Relaxed structures from a DFT study of a Si vacancy near the interface of Si4O5N2 on Si(001)

They can include metastable forms and reference structures, such as a clean host or a free molecule. Learned potentials proposed many of the starting structures, and made any amorphous part.

A periodic cell (H6N22O54Si153, charge -1, net moment 1 μB), relaxed in r2SCAN:
235
Lattice="11.5491 0 0 0 11.5491 0 -0.5436 -0.5228 28.8671" pbc="T T T"
O 10.92 7.281 0.113
O 3.321 11.326 0.332
O 0.419 11.356 0.31
Si 9.312 3.832 0.543
Si 10.322 11.41 0.509
O 5.164 6.034 0.601
Si 4.964 11.255 0.628
Si 2.198 3.575 0.67
Si 4.593 7.547 0.66
Si 5.183 3.289 0.825
Si 9.49 7.447 0.978
Si 2.297 7.602 1.033
Si 1.867 11.361 1.137
Si 9.588 1.791 1.814
O 5.584 8.085 1.837
Si 5.492 5.238 2.041
Si 1.825 5.539 2.045
Si 9.587 9.572 1.97
Si 5.505 1.466 2.138
Si 9.417 5.514 2.206
Si 1.868 1.837 2.251
Si 5.567 9.674 2.295
Si 1.854 9.438 2.404
Si 7.61 1.729 3.273
Si 11.381 1.865 3.424
Si 7.428 5.602 3.411
Si 11.43 5.567 3.435
Si 7.65 9.658 3.405
Si 3.686 5.569 3.529
Si 11.372 9.462 3.532
Si 3.73 1.731 3.653
Si 3.731 9.582 3.765
Si 7.538 7.608 4.714
Si 7.621 -0.055 4.839
Si 7.536 3.659 4.752
Si 11.394 7.504 4.826
Si 11.401 11.459 4.804
Si 3.743 3.694 4.943
Si 11.416 3.713 4.871
Si 3.742 7.524 4.897
Si 3.691 -0.086 5.09
Si 9.449 7.541 6.15
Si 9.518 -0.09 6.218
Si 9.459 3.715 6.181
Si 1.775 7.544 6.206
Si 5.688 7.565 6.209
Si 1.707 -0.098 6.284
Si 5.711 -0.1 6.274
Si 1.783 3.696 6.259
Si 5.691 3.685 6.251
Si 9.496 9.486 7.526
Si 1.768 1.801 7.649
Si 9.511 1.814 7.597
Si 1.79 5.642 7.604
Si 5.7 5.642 7.591
Si 9.47 5.644 7.562
Si 1.753 9.484 7.56
Si 5.675 9.488 7.588
Si 5.694 1.796 7.662
Si 3.741 5.655 8.949
Si -0.146 9.495 8.933
Si 3.695 9.505 8.898
Si 7.608 9.489 8.942
Si -0.14 1.806 9.005
Si 3.723 1.785 8.969
Si 7.63 1.799 9.013
Si 7.598 5.65 8.982
Si -0.147 5.656 8.958
Si -0.123 -0.15 10.342
Si 3.707 -0.155 10.309
Si 7.616 -0.159 10.345
Si -0.124 3.732 10.343
Si 3.731 3.716 10.318
Si -0.119 7.606 10.319
Si 3.706 7.613 10.296
Si 7.613 7.587 10.331
Si 7.631 3.739 10.358
Si 5.643 -0.162 11.644
Si 5.648 7.663 11.628
Si 1.808 -0.166 11.72
Si 9.533 -0.173 11.747
Si 1.803 3.721 11.701
Si 5.673 3.718 11.655
Si 1.795 7.588 11.714
Si 9.541 7.615 11.711
Si 9.548 3.753 11.754
Si 5.614 5.714 12.893
Si 5.633 1.753 12.983
Si 1.78 1.782 13.063
Si 9.482 1.779 13.063
Si 1.815 5.641 13.067
Si 9.682 5.723 13.081
Si 1.862 9.487 13.148
Si 5.686 9.539 13.098
Si 9.559 9.473 13.186
Si 7.6 5.826 14.092
Si 7.515 1.735 14.387
Si -0.165 1.759 14.434
Si 3.743 1.824 14.377
Si 3.769 5.759 14.362
Si 3.815 9.428 14.523
Si 7.6 9.622 14.533
Si 0.028 5.698 14.629
Si -0.036 9.401 14.578
Si 7.328 3.873 15.274
Si 3.761 -0.089 15.748
Si 3.689 3.799 15.682
Si 7.564 7.577 15.661
Si -0.189 -0.17 15.825
Si -0.28 3.638 15.845
Si 3.604 7.511 15.921
Si 7.619 -0.012 16.061
Si 0.241 7.649 16.211
Si 9.037 3.866 16.752
Si 5.631 4.477 16.801
Si 9.562 7.154 16.839
Si 5.696 6.842 16.915
Si 1.791 -0.218 16.956
H 1.844 1.797 16.959
Si 1.776 3.333 16.966
Si 5.55 -0.027 17.281
N 9.212 5.458 17.365
Si 9.645 -0.082 17.498
O 0.93 8.05 17.738
O 8.278 2.783 17.81
O 5.291 10.111 18.141
N 5.604 1.335 18.436
O 6.016 3.957 18.351
O 2.014 3.716 18.547
O 6.151 6.966 18.509
N 9.694 7.576 18.542
O 9.411 10.175 18.468
O 10.151 1.073 18.577
Si 6.861 2.595 18.613
Si 9.545 5.929 18.944
Si 1.518 8.401 19.228
O 3.158 8.682 19.197
Si 1.765 -0.051 19.255
O 10.925 5.225 19.424
Si 4.262 9.876 19.401
Si 9.291 8.908 19.482
N 3.473 -0.128 19.587
Si 4.478 1.274 19.789
N 0.986 1.491 19.884
Si 7.012 7.014 19.876
N 1.006 9.999 19.872
Si 10.816 1.315 20.049
Si 1.887 3.029 20.017
N 7.691 8.613 20.026
O 7.349 2.286 20.12
N 8.326 5.834 20.115
O 1.138 7.085 20.226
N 3.431 2.495 20.585
Si 0.334 5.675 20.651
O 5.226 9.567 20.684
O 7.408 -0.369 20.773
O 10.261 9.053 20.828
O 10.103 2.503 20.904
O 1.278 4.319 20.91
H 6.032 6.795 20.942
O 10.578 0.02 20.984
Si 6.826 9.684 21.015
Si -0.145 10.186 21.138
Si 6.979 1.136 21.225
N 5.299 1.108 21.352
Si 8.939 5.617 21.701
N 10.696 5.883 21.95
H 2.824 0.51 22.1
Si 3.819 1.585 22.073
O 8.573 4.135 22.248
Si 9.195 2.646 22.261
O 7.958 1.592 22.435
O 8.053 6.691 22.539
O 7.116 9.247 22.57
O 0.609 10.325 22.594
Si 7.154 7.795 23.288
O 5.587 7.34 23.38
O 3.909 2.034 23.645
O 10.11 2.439 23.572
H 1.309 4.843 23.631
Si 10.927 6.175 23.641
O 10.762 7.762 24.002
Si 1.013 10.858 24.099
H 7.028 4.404 24.309
N 0.826 5.473 24.257
O 3.203 8.076 24.337
O 2.509 -0.092 24.38
O 9.628 5.553 24.419
O 0.028 0.516 24.524
Si 4.675 7.492 24.701
Si 3.567 1.026 24.915
Si 10.493 1.641 24.915
N 7.799 7.759 24.884
N 0.862 9.468 25.089
N 7.083 4.962 25.151
Si 8.362 6.098 25.279
Si 10.886 8.744 25.292
O 4.913 0.271 25.413
O 4.563 6.023 25.418
O 9.771 9.903 25.42
Si 2.17 8.486 25.54
O 9.232 0.911 25.628
N 5.354 8.625 25.809
Si 1.324 5.531 25.915
O -0.47 2.726 25.954
Si 7.039 8.836 26.012
N 7.267 10.558 26.023
O 3.026 1.93 26.146
Si 5.721 5.143 26.173
O 1.796 7.052 26.205
O 2.449 4.442 26.35
Si 8.901 11.003 26.25
Si 5.927 -0.076 26.649
O 10.878 7.886 26.659
O 2.93 9.36 26.66
N 5.086 3.668 26.79
N 8.852 6.159 26.906
Si 3.388 3.284 27.002
N -0.019 5.229 26.957
Si 4.435 9.106 27.167
O 6.486 1.301 27.302
Si -0.397 3.587 27.315
O 6.29 6.024 27.423
Si 10.447 6.493 27.376
O 7.442 8.379 27.527
O 9.237 10.979 27.843
Si 6.065 2.752 27.933
Si 7.626 6.797 27.929
N 5.088 10.544 27.871
O 0.695 2.849 28.239
O 9.839 3.548 28.223
O 4.383 7.896 28.222
O 7.405 3.448 28.511
H 1.218 7.316 28.549
N 3.179 3.003 28.723

A periodic cell (H6N22O54Si153), relaxed in r2SCAN:
235
Lattice="11.5491 0 0 0 11.5491 0 -0.5436 -0.5228 28.8671" pbc="T T T"
O 10.938 7.276 0.122
O 0.399 11.347 0.304
O 3.302 11.316 0.319
Si 9.325 3.823 0.526
Si 10.305 11.41 0.505
O 5.156 6.024 0.591
Si 4.946 11.244 0.621
Si 2.208 3.562 0.663
Si 4.574 7.533 0.651
Si 5.197 3.279 0.819
Si 9.498 7.431 0.975
Si 2.272 7.588 1.013
Si 1.848 11.35 1.125
Si 9.559 1.784 1.809
O 5.54 8.07 1.848
Si 5.473 5.231 2.035
Si 1.793 5.527 2.029
Si 9.551 9.563 1.953
Si 5.472 1.454 2.137
Si 1.834 1.826 2.241
Si 9.398 5.499 2.199
Si 5.523 9.661 2.294
Si 1.808 9.421 2.384
Si 7.571 1.719 3.266
Si 11.341 1.856 3.421
Si 7.401 5.594 3.4
Si 11.397 5.552 3.436
Si 7.609 9.645 3.391
Si 3.645 5.557 3.51
Si 11.324 9.454 3.524
Si 3.685 1.72 3.644
Si 3.673 9.565 3.75
Si 7.473 3.65 4.741
Si 7.479 7.599 4.703
Si 7.558 -0.07 4.826
Si 11.327 7.494 4.822
Si 11.328 11.448 4.805
Si 3.669 3.686 4.926
Si 11.348 3.699 4.876
Si 3.671 7.509 4.882
Si 3.61 11.445 5.068
Si 9.375 7.53 6.149
Si 9.435 -0.102 6.225
Si 5.612 3.676 6.226
Si 9.377 3.701 6.187
Si 1.703 7.532 6.199
Si 5.612 7.549 6.187
Si 5.627 11.424 6.237
Si 1.633 -0.111 6.276
Si 1.712 3.683 6.255
Si 9.391 9.47 7.535
Si 1.673 1.787 7.642
Si 5.575 1.772 7.609
Si 9.391 1.801 7.614
Si 1.698 5.631 7.598
Si 5.601 5.629 7.569
Si 9.369 5.635 7.567
Si 1.659 9.472 7.553
Si 5.571 9.472 7.561
Si 3.647 5.643 8.939
Si 3.599 9.49 8.886
Si 7.475 9.471 8.937
Si 11.304 9.482 8.928
Si 3.63 1.764 8.951
Si 7.455 1.775 8.994
Si 11.309 1.792 8.995
Si 7.473 5.64 8.978
Si 11.304 5.643 8.951
Si 3.596 -0.172 10.298
Si 7.437 -0.177 10.337
Si 11.303 -0.161 10.335
Si 3.625 3.695 10.295
Si 7.431 3.715 10.331
Si 11.309 3.717 10.333
Si 3.591 7.601 10.288
Si 7.443 7.576 10.338
Si 11.311 7.591 10.312
Si 1.7 -0.183 11.702
Si 5.481 -0.197 11.7
Si 9.364 -0.168 11.687
Si 1.711 3.695 11.673
Si 9.36 3.679 11.653
Si 5.501 3.754 11.711
Si 1.683 7.568 11.702
Si 9.387 7.606 11.665
Si 5.479 7.652 11.688
Si 9.384 5.633 12.912
Si 1.687 1.76 13.045
Si 5.529 1.756 12.99
Si 9.343 1.758 13.036
Si 1.661 5.607 13.037
Si 5.341 5.75 13.028
Si 1.711 9.474 13.133
Si 9.358 9.499 13.1
Si 5.487 9.502 13.211
Si 7.394 5.831 14.096
Si 11.249 5.537 14.325
Si -0.271 1.678 14.38
Si 7.406 1.745 14.405
Si 3.649 1.828 14.377
Si -0.254 9.334 14.424
Si 3.439 5.837 14.587
Si 7.468 9.613 14.55
Si 3.56 9.434 14.677
Si 7.213 3.891 15.301
Si 3.61 3.774 15.735
Si 0.015 7.378 15.693
Si 7.419 7.569 15.684
Si -0.245 -0.26 15.77
Si 3.742 -0.038 15.809
Si 11.125 3.577 15.751
Si 7.59 -0.011 16.065
Si 3.319 7.669 16.385
Si 8.967 3.87 16.733
Si 9.504 7.108 16.741
Si 1.724 0.133 16.946
H 1.607 1.749 16.921
Si 1.639 3.42 16.931
Si 5.549 4.504 16.872
Si 5.582 6.889 17.075
Si 5.578 -0.025 17.341
N 9.212 5.439 17.362
Si 9.668 -0.055 17.477
O 2.285 8.03 17.726
O 8.266 2.77 17.793
O 5.381 10.128 18.247
O 6.007 3.98 18.395
N 9.791 7.601 18.411
O 10.231 1.101 18.535
N 5.646 1.365 18.454
O 1.946 3.613 18.514
O 9.507 10.206 18.451
Si 6.878 2.629 18.637
O 6.252 7 18.579
Si 9.64 5.971 18.899
Si 1.882 -0.066 19.286
Si 2.025 8.337 19.338
O 11.027 5.286 19.391
Si 9.434 8.903 19.413
N 3.576 -0.105 19.623
Si 4.5 9.963 19.632
Si 4.55 1.325 19.817
O 3.563 8.655 19.79
N 1.224 9.904 19.784
N 1.065 1.444 19.915
Si 7.138 7.102 19.929
Si 10.886 1.252 20.031
Si 1.925 2.996 20.033
N 7.847 8.692 20.036
O 7.397 2.363 20.138
N 8.455 5.929 20.109
O 1.348 7.04 20.16
N 3.486 2.523 20.589
Si 0.442 5.692 20.631
O 10.461 8.945 20.723
O 7.648 -0.243 20.844
O 10.714 -0.113 20.862
O 10.168 2.404 20.916
O 1.339 4.306 20.888
O 5.511 9.814 20.876
H 6.168 6.912 21.006
Si 7.115 9.796 21.103
Si 0.037 10.084 21.055
Si 7.068 1.224 21.265
N 5.384 1.168 21.362
Si 9.067 5.678 21.686
N 10.822 5.931 21.933
H 2.916 0.524 22.097
Si 3.895 1.612 22.097
O 8.724 4.182 22.187
Si 9.288 2.678 22.273
O 7.989 1.717 22.497
O 8.165 6.719 22.544
O 0.756 10.278 22.521
O 7.414 9.303 22.63
Si 7.293 7.835 23.313
O 5.7 7.459 23.353
O 10.206 2.467 23.571
H 1.402 4.875 23.634
Si 11.006 6.187 23.645
O 3.966 2.048 23.665
O 10.807 7.77 23.997
Si 1.078 10.832 24.053
H 7.105 4.369 24.302
N 0.889 5.477 24.264
O 3.27 8.072 24.314
O 2.556 -0.088 24.354
O 0.059 0.478 24.441
O 9.7 5.552 24.407
Si 4.756 7.51 24.669
Si 3.608 1.021 24.923
Si 10.558 1.619 24.895
N 7.875 7.743 24.918
N 7.152 4.935 25.138
N 0.915 9.455 25.058
O 4.649 6.013 25.33
Si 8.428 6.073 25.282
Si 10.935 8.741 25.297
O 4.948 0.26 25.418
O 9.823 9.898 25.438
Si 2.229 8.476 25.515
O 9.281 0.898 25.586
N 5.409 8.609 25.822
Si 1.37 5.53 25.925
O -0.409 2.689 25.951
Si 7.092 8.822 26.033
N 7.303 10.547 26.024
O 3.053 1.921 26.148
Si 5.77 5.127 26.138
O 1.854 7.051 26.2
Si 8.935 11.005 26.24
O 2.498 4.445 26.347
O 2.979 9.364 26.629
Si 5.959 -0.091 26.658
O 10.927 7.868 26.655
N 5.117 3.662 26.777
N 8.898 6.131 26.912
Si 3.42 3.278 27.002
N 0.02 5.214 26.957
Si 4.47 9.091 27.165
O 6.513 1.29 27.307
Si -0.366 3.567 27.305
O 6.319 6.019 27.39
Si 10.487 6.481 27.385
O 7.489 8.363 27.546
O 9.241 11.01 27.835
Si 6.087 2.746 27.925
Si 7.657 6.771 27.922
N 5.11 10.531 27.879
O 0.722 2.824 28.226
O 9.867 3.524 28.214
O 4.387 7.881 28.217
O 7.425 3.455 28.488
H 1.213 7.305 28.522
N 3.195 2.998 28.721

A periodic cell (H6N22O54Si153), relaxed in r2SCAN:
235
Lattice="11.5491 0 0 0 11.5491 0 -0.5436 -0.5228 28.8671" pbc="T T T"
O 10.909 7.279 0.126
O 3.306 11.326 0.325
O 0.402 11.358 0.314
Si 10.305 11.415 0.505
Si 9.304 3.835 0.552
O 5.16 6.032 0.604
Si 4.949 11.249 0.623
Si 2.2 3.572 0.67
Si 4.582 7.543 0.657
Si 5.19 3.289 0.827
Si 9.472 7.445 0.978
Si 2.282 7.604 1.027
Si 1.853 11.362 1.133
Si 9.564 1.792 1.818
O 5.556 8.084 1.848
Si 5.476 5.239 2.048
Si 1.803 5.542 2.04
Si 9.557 9.575 1.965
Si 5.484 1.462 2.14
Si 9.387 5.518 2.216
Si 1.849 1.838 2.251
Si 5.537 9.674 2.299
Si 1.831 9.438 2.401
Si 7.581 1.732 3.28
Si 11.357 1.87 3.424
Si 7.4 5.608 3.426
Si 11.404 5.572 3.436
Si 7.62 9.662 3.409
Si 3.659 5.574 3.527
Si 11.343 9.466 3.527
Si 3.706 1.735 3.656
Si 3.701 9.587 3.77
Si 7.499 7.617 4.724
Si 7.582 -0.052 4.847
Si 11.364 -0.087 4.802
Si 7.492 3.661 4.764
Si 11.355 7.511 4.827
Si 3.701 3.701 4.943
Si 11.376 3.717 4.874
Si 3.704 7.529 4.9
Si 3.655 -0.081 5.096
Si 9.481 -0.086 6.22
Si 9.415 3.719 6.189
Si 9.409 7.549 6.157
Si 1.734 7.553 6.207
Si 5.644 7.574 6.219
Si 1.666 -0.092 6.284
Si 5.67 -0.091 6.287
Si 1.741 3.703 6.261
Si 5.638 3.693 6.261
Si 9.448 9.495 7.534
Si 1.714 1.808 7.649
Si 9.457 1.815 7.604
Si 1.738 5.651 7.605
Si 5.646 5.65 7.602
Si 9.42 5.651 7.568
Si 1.702 9.492 7.563
Si 5.622 9.496 7.603
Si 5.627 1.808 7.68
Si 3.636 9.514 8.91
Si 11.353 9.505 8.939
Si 3.646 1.776 8.994
Si 7.568 1.819 9.018
Si 11.358 1.814 9.007
Si 3.682 5.662 8.957
Si 7.544 5.664 8.992
Si 11.351 5.666 8.962
Si 7.556 9.508 8.953
Si 3.601 -0.17 10.35
Si -0.195 -0.138 10.347
Si -0.17 3.741 10.344
Si 3.665 3.721 10.323
Si -0.184 7.613 10.323
Si 3.632 7.622 10.306
Si 7.559 7.604 10.339
Si 7.519 -0.131 10.352
Si 7.597 3.758 10.373
Si 5.619 3.704 11.638
Si 5.581 7.687 11.621
Si 5.541 -0.146 11.671
Si 9.442 -0.103 11.718
Si 1.742 3.707 11.718
Si 1.718 7.587 11.732
Si 9.483 7.657 11.727
Si 1.691 -0.21 11.784
Si 9.525 3.793 11.778
Si 5.602 5.712 12.834
Si 5.565 1.774 13.015
Si 1.724 1.765 13.083
Si 9.451 1.821 13.079
Si 1.75 5.643 13.079
Si 9.682 5.771 13.113
Si 5.546 9.543 13.12
Si 9.433 9.567 13.138
Si 1.608 9.412 13.25
Si 7.566 5.815 14.056
Si 3.769 5.664 14.286
Si 3.673 1.804 14.42
Si 7.477 1.762 14.381
Si -0.195 1.729 14.462
Si 3.631 9.461 14.528
Si 7.49 9.685 14.505
Si 11.169 9.261 14.69
Si 0.018 5.703 14.754
Si 7.322 3.891 15.287
Si 7.463 7.606 15.558
Si 3.628 3.792 15.721
Si -0.233 -0.228 15.807
Si 3.718 -0.097 15.805
Si 3.69 7.454 15.819
Si -0.242 3.592 15.898
Si 7.607 0.032 16.052
Si 9.078 3.898 16.725
Si 9.503 7.206 16.657
Si 5.609 4.45 16.806
Si 1.615 6.665 16.757
Si 5.73 6.8 16.938
Si 1.72 0.183 16.983
H 1.704 1.68 17.005
Si 1.73 4.243 17.089
Si 5.571 -0.009 17.283
N 9.325 5.529 17.273
Si 9.672 0.011 17.477
O 8.309 2.857 17.812
O 1.269 7.752 17.98
O 5.37 10.115 18.139
N 9.844 7.692 18.306
N 5.645 1.353 18.432
O 6.018 3.968 18.36
O 6.239 6.979 18.489
O 9.453 10.277 18.451
O 10.213 1.153 18.555
Si 6.896 2.622 18.614
O 2.11 3.622 18.559
Si 9.73 6.053 18.834
Si 1.84 -0.08 19.296
O 3.354 8.644 19.32
O 11.118 5.407 19.368
Si 1.742 8.324 19.448
Si 9.397 8.954 19.367
Si 4.4 9.895 19.445
N 3.554 -0.139 19.582
Si 4.54 1.281 19.8
Si 7.14 7.054 19.835
N 1.052 1.447 19.94
N 7.808 8.652 19.941
N 1.15 9.936 19.913
Si 10.875 1.299 20.044
Si 1.944 2.985 20.04
N 8.518 5.948 20.022
O 7.4 2.306 20.11
O 1.339 7.068 20.482
N 3.488 2.472 20.61
Si 0.438 5.675 20.723
O 10.373 8.99 20.716
O 5.381 9.611 20.705
O 7.536 -0.334 20.764
O 10.621 -0.049 20.894
O 10.179 2.474 20.92
O 1.308 4.27 20.919
H 6.175 6.804 20.904
Si 6.985 9.71 20.995
Si -0.076 10.145 21.116
Si 7.052 1.153 21.222
N 5.375 1.101 21.349
Si 9.024 5.647 21.645
N 10.759 5.87 21.958
H 2.934 0.443 22.101
Si 3.891 1.552 22.089
O 8.621 4.158 22.139
Si 9.247 2.674 22.253
O 8.008 1.627 22.438
O 8.103 6.689 22.484
O 7.273 9.239 22.533
O 0.616 10.317 22.59
O 5.635 7.393 23.343
Si 7.219 7.792 23.266
O 10.133 2.494 23.584
O 3.948 2.017 23.651
H 1.239 4.708 23.699
Si 10.954 6.155 23.66
O 10.794 7.739 24.022
Si 1.014 10.863 24.101
H 7.049 4.382 24.302
N 0.848 5.449 24.268
O 3.229 8.08 24.314
O 2.506 -0.081 24.373
O 9.635 5.531 24.397
O 0.024 0.527 24.499
Si 4.707 7.498 24.669
Si 3.577 1.019 24.924
Si 10.496 1.654 24.915
N 7.832 7.742 24.87
N 7.101 4.944 25.14
N 0.875 9.47 25.086
Si 8.381 6.077 25.276
Si 10.903 8.739 25.306
O 4.912 0.251 25.422
O 4.594 6.017 25.362
O 9.786 9.899 25.419
Si 2.193 8.488 25.518
O 9.232 0.909 25.602
N 5.378 8.61 25.801
Si 1.339 5.53 25.928
O -0.48 2.728 25.97
Si 7.062 8.825 25.998
N 7.277 10.55 26.012
O 3.031 1.932 26.144
Si 5.73 5.134 26.151
O 1.803 7.058 26.181
Si 8.908 11.004 26.239
O 2.466 4.449 26.361
O 2.955 9.355 26.64
Si 5.935 -0.09 26.653
O 10.886 7.889 26.677
N 5.093 3.665 26.785
N 8.867 6.144 26.902
Si 3.397 3.282 27.007
N -0.004 5.231 26.974
Si 4.454 9.09 27.16
O 6.487 1.292 27.302
Si -0.39 3.59 27.331
O 6.294 6.023 27.399
Si 10.456 6.492 27.389
O 7.467 8.369 27.511
O 9.235 10.996 27.834
Si 6.071 2.748 27.927
Si 7.631 6.786 27.916
N 5.097 10.528 27.876
O 0.709 2.837 28.232
O 4.387 7.882 28.215
O 9.862 3.565 28.264
O 7.418 3.446 28.489
H 1.207 7.324 28.541
N 3.185 3.001 28.728

A periodic cell (H6N22O54Si153), relaxed in r2SCAN:
235
Lattice="11.5491 0 0 0 11.5491 0 -0.5436 -0.5228 28.8671" pbc="T T T"
O 10.941 7.293 0.096
O 3.327 11.327 0.332
O 0.423 11.355 0.315
Si 10.325 11.411 0.5
Si 2.221 3.575 0.649
Si 9.332 3.842 0.554
O 5.184 6.035 0.608
Si 4.972 11.252 0.618
Si 4.605 7.546 0.66
Si 5.212 3.296 0.817
Si 9.508 7.444 0.954
Si 2.303 7.604 1.023
Si 1.872 11.362 1.133
Si 9.588 1.791 1.813
O 5.568 8.082 1.862
Si 5.499 5.239 2.047
Si 1.822 5.538 2.033
Si 9.582 9.568 1.958
Si 5.504 1.468 2.134
Si 1.866 1.842 2.242
Si 9.411 5.526 2.211
Si 5.558 9.676 2.299
Si 1.848 9.437 2.401
Si 7.604 1.731 3.274
Si 11.376 1.866 3.425
Si 7.425 5.611 3.422
Si 11.424 5.567 3.436
Si 7.644 9.659 3.402
Si 3.677 5.569 3.522
Si 11.36 9.464 3.529
Si 3.724 1.734 3.648
Si 3.718 9.586 3.767
Si 7.519 7.616 4.72
Si 7.604 -0.055 4.841
Si 7.519 3.661 4.756
Si 11.374 7.505 4.827
Si 11.379 11.459 4.811
Si 3.721 3.696 4.941
Si 11.393 3.712 4.879
Si 3.722 7.524 4.893
Si 3.669 -0.082 5.09
Si 9.491 -0.09 6.233
Si 9.431 3.71 6.2
Si 1.753 7.545 6.204
Si 9.426 7.542 6.156
Si 5.662 7.568 6.209
Si 1.686 -0.097 6.288
Si 5.687 -0.099 6.274
Si 1.76 3.696 6.262
Si 5.666 3.689 6.251
Si 9.459 9.481 7.541
Si 9.463 1.809 7.629
Si 1.758 5.645 7.605
Si 5.664 5.646 7.592
Si 9.432 5.648 7.574
Si 1.723 9.482 7.561
Si 5.637 9.487 7.591
Si 1.735 1.802 7.655
Si 5.654 1.799 7.661
Si 3.658 9.501 8.905
Si 11.373 9.49 8.937
Si 3.688 1.782 8.977
Si 7.56 1.799 9.045
Si 11.378 1.801 9.018
Si 3.705 5.657 8.953
Si 7.55 5.658 8.996
Si 11.368 5.658 8.96
Si 7.56 9.483 8.956
Si 3.658 -0.162 10.315
Si -0.165 3.737 10.345
Si 3.69 3.718 10.32
Si -0.161 7.603 10.328
Si 3.661 7.611 10.309
Si -0.163 -0.162 10.351
Si 7.533 -0.175 10.368
Si 7.56 3.756 10.382
Si 7.544 7.588 10.363
Si 1.77 -0.181 11.736
Si 5.556 -0.204 11.696
Si 9.47 -0.157 11.725
Si 1.766 3.717 11.7
Si 5.599 3.737 11.699
Si 9.496 3.754 11.74
Si 1.751 7.581 11.727
Si 9.491 7.625 11.713
Si 5.572 7.66 11.682
Si 5.599 1.742 12.981
Si 9.434 1.786 13.049
Si 5.515 5.731 12.981
Si 1.735 1.777 13.058
Si 1.764 5.633 13.079
Si 9.595 5.717 13.061
Si 1.804 9.466 13.176
Si 5.56 9.5 13.206
Si 9.451 9.506 13.158
Si 7.537 5.82 14.117
Si 7.483 1.714 14.38
Si -0.212 1.751 14.42
Si 3.706 1.775 14.35
Si 3.641 5.718 14.487
Si -0.146 9.467 14.508
Si -0.06 5.65 14.578
Si 7.525 9.645 14.557
Si 3.662 9.367 14.699
Si 7.311 3.844 15.265
Si 3.709 3.709 15.705
Si 7.48 7.592 15.656
Si -0.231 -0.148 15.844
Si 3.723 -0.074 15.788
Si 11.213 3.615 15.854
Si -0.076 7.63 15.988
Si 7.613 0.002 16.074
Si 3.638 7.383 16.241
Si 8.996 3.852 16.766
Si 5.648 4.423 16.828
H 1.758 1.787 16.896
Si 9.391 7.138 16.869
Si 1.74 0.165 17.004
Si 1.752 3.411 16.952
Si 5.765 6.774 17
Si 5.554 -0.01 17.279
N 9.133 5.445 17.373
O 0.856 7.96 17.354
Si 9.64 -0.074 17.546
O 8.277 2.749 17.803
O 5.297 10.11 18.088
N 5.627 1.33 18.434
O 6.032 3.934 18.372
Si 2.073 7.597 18.406
O 9.371 10.143 18.424
O 2.063 3.682 18.515
N 9.714 7.555 18.537
O 10.156 1.064 18.617
Si 6.876 2.57 18.636
O 6.195 6.899 18.572
Si 9.555 5.901 18.944
O 3.155 8.7 18.999
Si 4.245 9.885 19.342
Si 1.741 0.036 19.361
O 10.915 5.126 19.36
N 3.49 -0.109 19.532
Si 9.334 8.911 19.498
O 1.418 6.719 19.691
Si 4.507 1.261 19.796
N 0.976 1.592 19.908
Si 7.063 7 19.939
N 0.941 10.271 19.877
Si 1.929 3.025 20.026
N 7.718 8.604 20.023
Si 10.811 1.345 20.107
O 7.365 2.281 20.133
N 8.365 5.818 20.132
Si 0.417 5.605 20.503
N 3.476 2.497 20.567
O 5.22 9.542 20.61
O 7.407 -0.371 20.755
O 10.277 9.126 20.819
O 10.093 2.583 20.885
O 1.331 4.294 20.899
H 6.071 6.786 20.992
Si 6.82 9.68 20.987
O 10.499 0.122 21.109
Si -0.131 10.301 21.123
Si 7.003 1.13 21.245
N 5.32 1.093 21.357
Si 9.024 5.645 21.706
N 10.814 5.936 21.858
H 2.831 0.532 22.083
Si 3.845 1.589 22.077
Si 9.223 2.67 22.27
O 8.64 4.181 22.285
O 7.972 1.624 22.443
O 8.136 6.753 22.5
O 7.091 9.259 22.546
O 0.578 10.369 22.626
Si 7.192 7.812 23.271
O 5.636 7.321 23.373
O 3.946 2.039 23.643
O 10.151 2.429 23.561
H 1.377 4.855 23.619
Si 11.018 6.216 23.584
O 10.837 7.794 23.962
Si 1.034 10.882 24.104
N 0.886 5.489 24.235
H 7.072 4.42 24.269
O 9.694 5.601 24.345
O 3.246 8.075 24.33
O 2.544 -0.082 24.364
O 0.083 0.548 24.594
Si 4.715 7.481 24.691
Si 3.597 1.027 24.913
Si 10.512 1.65 24.923
N 7.848 7.772 24.86
N 7.139 4.969 25.116
N 0.908 9.487 25.098
Si 8.424 6.107 25.235
Si 10.932 8.761 25.27
O 4.942 0.271 25.415
O 4.607 6.008 25.397
O 9.807 9.911 25.408
Si 2.212 8.497 25.53
O 9.241 0.915 25.614
N 5.396 8.607 25.806
Si 1.366 5.542 25.902
O 11.041 2.763 25.963
Si 7.079 8.832 25.998
N 7.294 10.553 26.015
O 3.058 1.934 26.142
Si 5.772 5.133 26.145
O 1.836 7.062 26.198
Si 8.928 11.005 26.235
O 2.489 4.45 26.337
Si 5.955 -0.082 26.648
O 10.909 7.891 26.63
O 2.977 9.357 26.658
N 5.128 3.663 26.776
N 0.026 5.242 26.95
N 8.899 6.152 26.868
Si 3.425 3.29 26.989
Si 4.477 9.093 27.163
O 6.512 1.291 27.311
Si -0.371 3.61 27.321
O 6.331 6.009 27.405
Si 10.486 6.503 27.356
O 7.49 8.368 27.509
O 9.254 10.986 27.833
Si 6.101 2.75 27.921
Si 7.668 6.783 27.894
N 5.119 10.535 27.875
O 0.736 2.843 28.207
O 4.424 7.89 28.228
O 9.907 3.606 28.294
O 7.453 3.44 28.482
H 1.23 7.325 28.538
N 3.211 3.013 28.717
